Calculated properties

r2SCAN predicts that Ti₅Ge₃N (P6₃/mcm) has a stiffness matrix element C11 of 323 GPa, a stiffness matrix element C12 of 96.2 GPa, a stiffness matrix element C13 of 73.6 GPa, a stiffness matrix element C33 of 307 GPa and a stiffness matrix element C44 of 105 GPa.
r2SCAN predicts that AgY₂ (P4/mmm) has a plasma frequency ωp of 3.01 eV, an rms Fermi velocity ⟨v_F²⟩^(1/2) of 3.66 ×10⁵ m/s, a product of electrical resistivity ρ and carrier mean free path λ of 21.7 ×10⁻¹⁶ Ω m², a lowest free-carrier plasma energy of 1.32 eV, a maximum plasma energy ħω_p of 3.57 eV and a ρ × λ (best axis) of 15.6 ×10⁻¹⁶ Ω m².
r2SCAN gives Y2ZnGa2 (C2/m) a bulk modulus of 77 GPa.
r2SCAN gives La2RhGa8 (P4/mmm) a rhodium electric field gradient (Vzz) of -2.64 ×10²¹ V/m² and a Rh quadrupolar asymmetry parameter ηQ of 0.00.
r2SCAN+rVV10 gives In2NpBr4Cl2 (C2/m) a hole eff. mass (3° from c) of 1.3 m₀, a m*h,b of 1.9 m₀ and a mh at 3° to the (100) plane normal of 5.6 m₀.
r2SCAN+rVV10 gives RbTl2UCl8 (P2/m) an average Rb Bader charge of 0.88 e, an average Tl Bader charge of 0.75 e, an average U Bader charge of 2.49 e and an average Cl Bader charge of -0.61 e.
r2SCAN predicts that Ho₄Na₅Si₄O₁₆F (I-4) has a formation enthalpy of -3.22 eV/atom.
r2SCAN gives Ga₂AgNb (P4/mmm) an ε1 at 633 nm of 7.2 and an ε″(633 nm) of 15.
r2SCAN predicts that In₂PdCo (P4/mmm) has a worst-axis ρ0λ of 18.8 ×10⁻¹⁶ Ω m² and a spin polarization P of the electric current of 51 %.
r2SCAN+U+rVV10 gives RbGe₂VCl₈ (P-1) a μ_V of 1.74 Bohr magnetons.
r2SCAN predicts that Ni₆MnAs (P4/mmm) has a Mn 3d PDOS at EF (states/eV/Mn atom) of 0.17, a Ni 3d PDOS at EF (states/eV/Ni atom) of 0.60, an As 4s PDOS at EF (states/eV/As atom) of 0.025 and an As 4p PDOS at EF (states/eV/As atom) of 0.23.
r2SCAN gives Am₆TeO₁₂ (R-3) an average Bader volume per Am atom of 17.9 Å^3, an average Bader volume per Te atom of 9.1 Å^3 and an average Bader volume per O atom of 13.8 Å^3.
r2SCAN+U+rVV10 predicts that CrSr₂Cl₆ (P2₁/c) has a μ_Cr of 3.42 Bohr magnetons.
r2SCAN+rVV10 predicts that Rb₂GeOSe₂ (C2/m) (remark: elastically unstable) has a stiffness matrix element C11 of 21.6 GPa, a stiffness matrix element C12 of 1.6 GPa, a stiffness matrix element C13 of 14.5 GPa, a stiffness matrix element C22 of 46.9 GPa, a stiffness matrix element C23 of -2.5 GPa and a stiffness matrix element C33 of 35.1 GPa.
r2SCAN+rVV10 predicts that RbKAs2S4 (C2) has an As–S nearest-neighbor distance of 2.25 Å, a K–S nearest-neighbor distance of 3.24 Å and a Rb–S nearest-neighbor distance of 3.24 Å.
r2SCAN gives SnCa₂Ge₂ (P4/mbm) a N(EF) with SOC of 0.39 per eV per atom.